[ωB97X-D3(BJ)] RhCl(CO)2 + SiH2Cl2 → Rh(SiHCl2)(CO)2 + HCl silylation transition state in the gas phase, singlet path, step 2 of 2: H–Cl distance (bond formed in the reaction) = 1.52 angstrom, Mayer bond order of the H–Cl bond formed in the reaction = 0.54
[r²SCAN] amorphous In-Zn-O with In:Zn = 1:1, O atom (bonded to 1 In and 3 Zn; 3.57 Å from the defect) at interstitial H (charge -1; as H on metal; nearest metals In at 1.8 Å, Zn at 1.9 Å, In at 2.5 Å, In at 2.8 Å and Zn at 2.8 Å) (remark: such values missed their lab check; a learned potential made the glass; usually not the lowest form at this charge): nuclear quadrupole coupling constant C_Q of ¹⁷O = -2.35 MHz, electric field gradient asymmetry parameter = 0.38
[ωB97M-V//r²SCAN+rVV10] amorphous WO3 surface bearing 4.1 OH groups per square nanometer, a model of the native oxide on W metal, reaction OH* + AcOH → OAc* + H2O (AcOH = acetic acid), 1.46 nm² cell (remark: r2SCAN+rVV10 missed its lab check on barriers; from a constrained structure, not a true saddle; one patch of a glass that a learned potential made): activation energy E_a referenced to the adsorbed state = 1.26 eV, TS energy relative to separated reactants = 0.18 eV
[optB88-vdW//rev-vdW-DF2] COOH adsorbed on Mo(111) (remark: the same calculation in rev-vdW-DF2 missed its lab check): reaction energy to form it from the gases H2O, CH4 and H2 = 0.39 eV
[HSE06 (relaxed in HSE06)] self-trapped holes (a peroxide at charge +2) in amorphous InGaZnO4, on atoms within a few Å of an O site at the top of the valence band, originally bonded to Ga at 1.79 Å, Zn at 1.90 Å, Zn at 2.05 Å (remark: a learned potential made the glass; not checked against measurements, and a related check on crystals missed; one site in one model): effective correlation energy U = -0.25 eV
[RPBE] Ni-site Ru at the [1-10] symmetric tilt Σ3 (112) grain boundary in CsCl-type NiAl, one solute atom per 0.80 nm² (remark: not checked against measurements): min E_seg vs. substitutional solute in bulk NiAl (E_seg < 0: segregation favored) = -0.11 eV
[rev-vdW-DF2//r²SCAN+rVV10] dehydrated surface of amorphous SiO2 bearing strained, exposed Si centers and 1.4 free OH groups per square nanometer, reaction MoCl5 → MoCl4* + Cl* at a full inhibitor layer of aniline (bound by aniline → C6H6N* + H*; 1.4 per nm²), 1.45 nm² cell (remark: not checked against measurements; one patch of a glass that a learned potential made; the slab has a lower form): TS energy relative to separated reactants = 0.44 eV, activation energy E_a referenced to the adsorbed state = 1.40 eV, reaction energy from the separated reactants to the adsorbed products = -0.70 eV
[r²SCAN on r²SCAN+rVV10 geometries] In in place of Al at the 180° domain wall on (11-20) in wurtzite AlN, the armchair inversion boundary, charge 0, one defect per 107 Å² of wall, wall moving held flat (remark: not checked against measurements): E_a for the wall step through the defect, easier direction = 2.015 eV, harder-direction activation barrier for a domain-wall step across the defect = 2.015 eV, largest overall uphill energy for the domain wall to get past the defect, easier of the two directions = 2.267 eV, ΔE_barrier for the DW to pass the defect, overall, harder direction = 2.267 eV, pristine-wall migration barrier for the same area of wall = 2.048 eV
[LC-ωPBE-D3(BJ)/SMD//B3LYP-D4] Si-Ge bond breaking by H2O in the water-solvated Si(SiH3)2(OH)-GeH3 cluster model of SiGe, 3 further explicit waters, in pure water, direct path with no adduct (remark: this method missed its lab check; in ωB97M-V/SMD it lies below a neighboring minimum, so is no barrier from that side): Gibbs free energy ΔG of transition state 1 (where Si–O forms, Si–Ge breaks and H is transferred) relative to the reactants at infinite separation at 25 °C = 80.2 kJ/mol, TS2 free energy referenced to the free reactants (H-transfer step, T = 25 °C) = 83.0 kJ/mol
[r²SCAN + harmonic transition-state theory] SiO2 on Si0.75Ge0.25(001) with the in-plane lattice parameter of the Si0.75Ge0.25 fixed to that of Si, Si dangling bond (backed by two Si and one Ge, a model of the Pb1 centre) near the interface, 1.0 Å into the Si0.75Ge0.25 from interface 1, total charge -1, reaction: Si-H + H in a bond of the channel → bare Si + H2 (remark: one path at one site in one model; the bonds that change differ from those named; the products have a lower arrangement; only H's modes are counted; no tunnelling; the same calculation in HSE06 missed its lab check): hydrogen/deuterium rate ratio of the back reaction at 125 °C = 3.4, hydrogen/deuterium rate ratio of the back reaction at 400 °C = 2.5
[RPBE] zirconium disilicide [Cmcm], off-center N on the Si site, the 4c Si site whose nearest neighbor is Si at 2.39 Å (remark: not checked against measurements): formation energy above that of the most favorable N site, at the Zr-rich extreme where the formation energy of a native defect falls to zero = 0.00 eV, formation energy above that of the most favorable N site, at the Si-rich extreme where the formation energy of a native defect falls to zero = 1.62 eV, formation energy above that of the most favorable N site, for chemical potentials at the middle of their allowed range = 0.10 eV
[r²SCAN] amorphous In-Zn-O with In:Zn = 5:1, O atom (bonded to 3 In and 1 Zn; 3.74 Å from the defect) at interstitial H (charge -1; as a hydroxyl; nearest metals Zn at 2.1 Å, In at 2.5 Å, In at 2.5 Å, In at 2.6 Å and In at 3.2 Å) (remark: such values missed their lab check; a learned potential made the glass; it may ionize in a larger cell; metals trap two of the electrons, and in HSE06 such forms are almost never as stable as charge +1): nuclear quadrupole coupling constant C_Q of ¹⁷O = -3.05 MHz, electric field gradient asymmetry parameter = 0.51
[ωB97X-D3(BJ)] gaseous MgBr(NH2)⁻, doublet, anion of: amidobromomagnesium: zero-point energy correction = 0.664 eV, smallest harmonic wavenumber = 108 cm⁻¹, highest harmonic vibrational frequency = 3638 cm⁻¹
[PBE0-D3(BJ) on r²SCAN+rVV10 geometries] amorphous SiBCN containing 8 atomic percent hydrogen (modeled as Si28B24N54C8H10), reaction Si-N + NH3 → Si-NH2 + H-N of one molecule with one Si-N bond, at one 1.67 Å bond picked as typical, with the attacked Si bonded to 3 N and 1 C, and the leaving N to 3 Si at angles of 124° and 140° to the bond (remark: not checked against measurements; the glass is a bond-switching model; this glass's gap and easiest reactions may be those of defects): pre-reaction complex (PRC) formation energy from the free gas molecule and the empty glass host = 2.49 eV
[transition-state theory on ωB97M(2)//PBE0-D3(BJ)] gas-phase reaction NbCl5 + H2 → NbHCl4 + HCl (remark: not checked against measurements): log10 of the effective first-order rate constant in s⁻¹ for 100 Pa of coreactant at 200 °C = -8.2, log10 of the effective first-order rate constant in s⁻¹ for 100 Pa of coreactant at 300 °C = -6.1, log10 of the effective first-order rate constant in s⁻¹ for 100 Pa of coreactant at 400 °C = -4.5
[LAK on r²SCAN geometries] amorphous mixed oxide of indium, gallium and zinc in the atomic proportions 2:2:1, O atom (bonded to 2 In, 1 Ga and 1 Zn; to 2 In and 1 Ga without the defect; 3.89 Å from the defect) at interstitial H (charge +1; as a hydroxyl; nearest metals Zn at 2.4 Å, Zn at 2.4 Å, In at 2.7 Å, In at 3.4 Å and Ga at 3.5 Å) (remark: such values missed their lab check; a learned potential made the glass): nuclear quadrupole coupling constant C_Q of ¹⁷O = 3.57 MHz
[PBE0-D3(BJ)] gas-phase reaction [GaCl2(OAc)]2 → 2 GaCl2(OAc) (remark: not checked against measurements): dissociation enthalpy ΔH at 298 K = 105.8 kJ/mol, entropy of reaction at 298 K and 1 bar = 220 J/(mol K)
[B2GP-PLYP-D3(BJ)//ωB97X-D3(BJ)] the gas-phase dissociation Cu(acac)(OH2) → Cu(acac) + H2O, acac: acetylacetonato (remark: not checked against measurements): energy required to break the bond at T = 0 K = 0.69 eV
[HSE] O vacancy near the interface of orthorhombic Hf0.5Zr0.5O2(100) on amorphous SiO2, 0.3 Å into the orthorhombic Hf0.5Zr0.5O2 from interface 1, total charge 0, reaction: the O vacancy + H2 → 2 H on its cations (remark: one path at one site in one model; the bonds that change differ from those named; not checked against measurements): energy of the transition state with respect to the neutral site plus free H2 = 1.47 eV, final-state energy, E_FS, with the bare neutral site and H2 in the gas phase as the energy zero = -0.25 eV
[r²SCAN+rVV10] amorphous phase of Zn2SiO4, reaction Si-O + H2O → Si-OH + H-O of one molecule with one Si-O bond, at one 1.62 Å bond picked as typical, with the attacked Si bonded to 4 O, and the leaving O to 1 Si and 2 Zn at angles of 120° and 141° to the bond (remark: a learned potential made the glass; the highest of 2 saddles; the attacked bond doesn't fully break): calculated zone-center band gap of the transition-state supercell = 2.86 eV
[PBEsol on HSE06 geometries] c-elemental silicon, Zn–F complex (Zn_Si–F_i), charge +1, spin 1, about Cs symmetry, nucleus: Si with 4 Si at 2.34 to 2.36 Å, 6.81 Å from the atom with the most spin, mean of 2 alike (remark: the ground state is unsure; not fully relaxed; sensitive to the k-mesh; the isotropic part lacks core polarization): ²⁹Si Fermi contact term = -4.89 MHz, anisotropic part b of the silicon-29 hyperfine interaction (where A∥ = a + 2b) = -2.08 MHz
[r²SCAN on r²SCAN+rVV10 geometries] organosilica glass (SiCOH) with equimolar CH3 and Si (model composition Si22C22O33H66), one Xe atom, at one cell's lowest site, centred 2.66 Å from the nearest atom of the undisturbed glass, closest contact Xe to H 2.84 Å (remark: not checked against measurements; the glass is a bond-switching model): energy of solution from the gas phase (negative if energetically favourable) = 0.18 eV
[ωB97M-V//ωB97X-D3(BJ)] dissociation of rearranged NiI(NH2)⁺ into Ni(NH2)⁺ and I in the gas phase (remark: not checked against measurements; a ground state's spin is unsure): dissociation energy D_0 = 1.48 eV
[RPBE//rev-vdW-DF2] CHC adsorbed on Ru(0001) already carrying 9.8 O adatoms per square nanometre, 1.02 nm² cell (remark: the same calculation in rev-vdW-DF2 missed its lab check on clean surfaces): formation energy relative to CH4(g) and H2(g) = 3.98 eV, change in adsorption energy relative to the clean surface (positive = weaker binding) = 1.41 eV
[r²SCAN] amorphous Ga-Zn oxide (Ga:Zn = 5:1), O atom (bonded to 3 Ga; 3.38 Å from the defect) at an O vacancy (charge +2; the missing O was bonded to 2 Ga and 1 Zn; nearest metals Ga at 2.0 Å, Zn at 2.4 Å, Ga at 2.9 Å, Ga at 3.0 Å and Ga at 3.1 Å) (remark: not checked against measurements; a learned potential made the glass; includes a lasting rearrangement of the glass; without the cell's charged background, about 0.2 eV higher per unit of positive charge; with the core hole its sign may differ): initial-state O 1s core-level binding energy shift relative to the O average in the defect-free film = 0.84 eV, ΔE_B(O 1s, initial state) with respect to the same site in the defect-free cell = 0.42 eV
[r²SCAN+rVV10] adsorbate-free cubic-phase TaN(100) with structural distortion, surface Ta atom (bonded to 5 N, and to O of the adsorbate; 0.5 Å below the adsorbate-free surface's top heavy atom; one of 2 alike) beside reacted H2O2 (split into 2 × OH (on Ta)), coverage 0.65 per nm² (remark: the thin slab distorts; the surface is metastable, as it has a lower form; other products may be lower): shortest Ta–N bond length = 2.20 angstrom, distance from Ta to its farthest bonded N neighbor = 2.32 angstrom, interatomic distance of the Ta-O bond (substrate to adsorbate) = 1.97 angstrom
[ωB97M-V/SMD//B3LYP-D4] first transition state for In–O bond cleavage in In(OH)2(H2O)-OIn(OH)2(H2O) (In2O3 cluster model) by H2SO4 in water, 3 further explicit waters, etchant at 1 mol/L, its parts already together, a path on which the metal first binds the new group; at this point: In-O forms: In–O(leaving group) Wiberg bond index = 0.41, intrinsic atomic orbital (IAO) charge on the In center = 1.63 e, IAO partial charge of the leaving oxygen atom = -0.91 e, bond order (Wiberg) of the nascent In–O bond = 0.07
[ωB97X-D3(BJ)] gaseous CoCl2(NMe3)⁺, quintet, in loosely held pieces, cation of: dichloro(trimethylamine)cobalt (remark: a ground state's spin is unsure): shortest Co–Cl distance = 2.096 angstrom, Co-N internuclear distance = 3.926 angstrom
[r²SCAN+rVV10] amorphous Al2O3 film surface with an areal OH density of 7.2/nm², reaction Si(nBu)(OH)3 → C4H11O3Si* + H* (by O-H scission; Si(nBu)(OH)3 = butyltrihydroxysilane), 1.11 nm² cell (remark: not checked against measurements; one patch of a glass that a learned potential made; the slab has a lower form): reaction energy from the separated reactants to the adsorbed products = -1.57 eV
[r²SCAN+rVV10] NaCl-type Al0.83Sc0.17N with Lu substituting 4.17% of the cations, stress-free, one quasi-random Al38Sc8Lu2N48 cell (remark: this method missed its lab check): relative energy (wurtzite phase = 0) = 224.1 meV per formula unit
[rev-vdW-DF2//r²SCAN+rVV10] Cu(111) (clean surface), reaction [C5H7O2]* + HfCp(NMe2)3 → NMe2* + [C5H7O2]Hf(C5H5)(NMe2)2* (HfCp(NMe2)3 = (cyclopentadienyl)tris(dimethylamido)hafnium) at a full inhibitor layer of acetylacetone (enol) (bound by Hacac → C5H7O2* + ½ H2; 2.7 per nm²), less one molecule per cell,, 1.48 nm² cell (remark: not checked against measurements; a product has no bond to the surface, and might desorb): reaction energy from the separated reactants to the adsorbed products = -1.49 eV
[a collision-limit estimate on PBE0-D3(BJ)] gas-phase reaction PtI → Pt + I (remark: not checked against measurements; spin-orbit coupling is treated only roughly; a ground state's spin is unsure): log10(k∞,max/s⁻¹) at 200 °C = -10.9, log10(k∞,max/s⁻¹) at 300 °C = -6.4, log10(k∞,max/s⁻¹) at 400 °C = -3.3